DFT results

bixbyite yttrium sesquioxide, N dopant on an O site, spin state with total moment 1 μB for defect charge +2 and 0 μB for defect charge +1
functional: HISS + one-dimensional multiphonon theory with HSE06 coupling
remark: one charge is never the lowest (negative U); the spin is unsure; the host also self-traps holes; such values missed their lab check badly, and real capture can be far faster
direct MPE hole capture cross section at room temperature (initial charge +1): 1e-22 cm²

the reaction Sc(N(CH3)2)3(g) + SiH4(g) → ScSi(s) + 3 CH3NCH2(g) + 7/2 H2(g)
functional: optB88-vdW//rev-vdW-DF2
remark: this method missed its lab check, putting depositions too far uphill
electronic energy change of the reaction, ΔE: 2.78 eV
reaction free energy at 200 °C with each gas at 1 bar: -0.52 eV
reaction free energy at 300 °C with each gas at 1 bar: -1.10 eV
reaction free energy at 400 °C with each gas at 1 bar: -1.68 eV

gallium mononitride, complex of an O dopant on a N site and a Sn dopant on a Ga site, global-minimum configuration found for each charge state
functional: DFT (r2SCAN)
remark: the pair may not be bound; not checked against measurements
minimum eigenvalue of the elastic dipole tensor P(q = +2), electron chemical potential at the VBM (positive for a defect that expands the host): 6.3 eV
intermediate principal double-force moment of the defect (elastic dipole, positive = expansive), charge +2, Fermi level at the top of the valence band: 13.0 eV
largest principal elastic dipole component, q = +2, Fermi level referenced to and set at the VBM (positive sign for lattice dilation): 13.4 eV

bare p(2x2) Si(100) slab with buckled Si–Si dimers, band of the symmetric C-H stretch of CH3 bonded to N (the higher in wavenumber of 2 such; one mode per cell) at the reacting site after the step Hf(NEtMe)4 → Hf(NEtMe)3* + NEtMe*, simulation cell of 1.2 nm²
functional: r2SCAN+rVV10
remark: not checked against measurements; the product may have lower forms
surface-normal component of the infrared intensity per cell: 0.0 km/mol

reactant complex of the gas-phase abstraction Ru(Me-amd)2(CO)2 + OH → Ru(CH3NC(CH2)NCH3)(Me-amd)(CO)2 + H2O, doublet; Me-amd: N,N'-dimethylacetamidinate
functional: r2SCAN-D4//ωB97X-D3(BJ)
remark: not checked against measurements
enthalpy change from the free reactants at 298 K: -51.9 kJ/mol

CH2CHCHC adsorbed on Al-terminated Ni2Al3(10-11)
functional: rev-vdW-DF2
net QTAIM charge on the adsorbate: -2.95 e
work function change upon adsorption at one adsorbate per 1.21 nm²: 0.12 eV
ω$_{max}$ of the adsorbate (harmonic): 3027 cm⁻¹

heavily doped BP (F-43m) with 1.56% substitution of B by Be ([Be] = 6.7×10²⁰ cm⁻³), periodic neutral impurities, r2SCAN lattice of the undoped host, spin-orbit coupling neglected
functional: TASK on r2SCAN geometries
remark: not checked against measurements
dopant scattering strength for holes 0.33 eV from the band edge at scattering vector 0.60 Å⁻¹, as rms matrix element times cell volume: 29 eV Å³

amorphous oxide of In and Zn in the atomic ratio 1:2, O atom (bonded to 1 In and 3 Zn; 3.96 Å from the defect) at an O vacancy with two H 4.3 Å away (charge 0; as two H on metals; the missing O was bonded to 4 In; the metals nearest to the vacant site are In at 2.2 Å, In at 2.7 Å, In at 2.7 Å, In at 2.9 Å and Zn at 3.0 Å)
functional: DFT (r2SCAN)
remark: such values missed their lab check; a learned potential made the glass; includes a lasting rearrangement of the glass
¹⁷O quadrupole coupling C_Q (eQV_zz/h): 2.01 MHz
quadrupolar asymmetry parameter η$_Q$: 0.87